Computed values

We ran DFT (PBEsol) on HgHfF6 in R-3 (remark: doubtful) and found that its volume per atom is 18 Å³ per atom.
When Sr4SnTe5 in R-3m is calculated with DFT (PBEsol), the bulk modulus B_0 is 37 GPa.
When LiRuF6 in P312 (biaxially strained by -1.2% in the (0001) plane) is calculated with HSE06 hybrid DFT (remark: without LO-TO splitting), the highest optical phonon frequency at Γ is 678 cm^-1.
When Sr2AlO3H in I4mm (biaxially strained by -3% in the (110) plane) is calculated with DFT (PBEsol) (remark: without LO-TO splitting), the highest optical phonon frequency at Γ is 1026 cm^-1.
We ran DFT (PBEsol) on Mg2BeHgZn2Te6 in C2 (shear strain of +6.75% between the [100] and [010] directions) and found that its ΔE vs. the undeformed cell is 9.420 meV per atom and its stress in shear is 1.526 GPa.
When FeZn3Te4 in P-42m is calculated with r2SCAN meta-GGA, the volume per atom is 29 Å³ per atom.
We ran DFT (PBEsol) on TaCuNi in P6_3/mmc (lattice parameters set to TaIrNi values) and found that its density of states within about 0.2 eV of the Fermi energy is 0.728 states/eV per atom, its maximum spin magnetic moment on a single atom is 0.000 μB, its Drude plasma energy ħω_p averaged over directions is 4.585 eV, its intraband plasma frequency ω_p (E ∥ ab) is 3.710 eV, its c-axis unscreened plasma energy is 5.961 eV and its directionally averaged resistivity–mean free path product is 9.542 10⁻¹⁶ Ω m².
We ran PET-MAD-S 1.6+D3(BJ) (machine-learned potential) on SrRu2O6 in P-31m (-3% biaxial strain in the (0001) plane) and found that its wavenumber of the lowest-lying optical phonon at the Brillouin zone centre (negative if imaginary) is 104.3 cm^-1.
When MgLaPd2Si in I-4m2 is calculated with TM, the density of states within about 0.2 eV of the Fermi energy is 0.625 states/eV per atom.
We ran MACE-MPA-0 (machine-learned potential) on Pb6CdSTe6 in R3m and found that its arithmetic mean of the Voigt and Reuss shear moduli is 16.99 GPa, its aggregate Young's modulus Y (VRH) is 44.70 GPa, its stiffness matrix element C11 is 60.11 GPa, its stiffness matrix element C12 is 30.15 GPa, its stiffness matrix element C13 is 30.57 GPa and its stiffness matrix element C33 is 59.83 GPa.
When ZnSiN2 (zinc silicon nitride) in R-3m (+2.4% uniaxial deformation along [0001], cell otherwise fixed) is calculated with DFT (PBEsol), the hole effective mass (harmonic mean over directions) is 0.663 mₑ, the ΔE vs. the undeformed cell is 7.228 meV per atom and the σ (uniaxial, tension positive) is 11.30 GPa.
We ran PET-OMat-S (machine-learned potential) on AlB2P2Sb in P3m1 and found that its stiffness matrix element C44 is 61.42 GPa, its Poisson's ratio (Voigt–Reuss–Hill average) is 0.227, its Vickers hardness H_V from an empirical formula is 10.09 GPa, its aggregate compressional wave velocity V_P is 7.064 km s⁻¹, its S-wave velocity of the polycrystalline material is 4.200 km s⁻¹ and its Debye temperature from elastic constants is 538.6 K.
We ran evGW@r²SCAN on MgCdHgZnS4 in Pm and found that its theoretical E_g (direct) is 2.773 eV.
When LiFeCl6 in P-1 is calculated with PET-OMat-S (machine-learned potential), the bulk modulus B_0 is 14 GPa.
We ran HSE06 hybrid DFT on Ca2OS in R-3m and found that its theoretical E_g (direct) is 4.125 eV.
We ran r2SCAN meta-GGA on Ta2WCO2 in Amm2 and found that its volume per atom is 11 Å³ per atom.